Calculated properties

orthorhombic ordered Mg₀.₂₅Zn₀.₂₅Cd₀.₅Te in Pmm2, 2 + 2 superlattice by HSE06@PBE -> calculated bandgap 1.96 eV
orthorhombic GeS₂ in Ibam by r²SCAN+D3(BJ) -> harmonic mean of the directional hole effective masses 1.867 m_0
tetragonal Co₂NiIrAl₄ in P4/mmm, 2 + 2 superlattice by PBE (remark: doubtful: it includes the strain energy of another functional's geometry) -> ΔH_f -0.66 eV/atom
tetragonal AgAlSeS in P4̄, 2 + 2 superlattice by PBEsol -> volume per atom 22.3 Å³ per atom
TiNbCN in P3m1 by LDA -> DOS near E_F (about ±0.4 eV) 0.302 states/eV per atom
trigonal RbAu₃PBr in P3m1 by AM05 -> volume per atom 28.4 Å³ per atom
SnSiGe2 in P-4m2 by PET-MAD-S 1.6 (machine-learned potential) -> ΔH_f 0.06 eV/atom
trigonal ordered SnS₀.₇₅SeTe₀.₂₅ in P3m1 by r2SCAN -> DOS near E_F (about ±0.4 eV) 0.110 states/eV per atom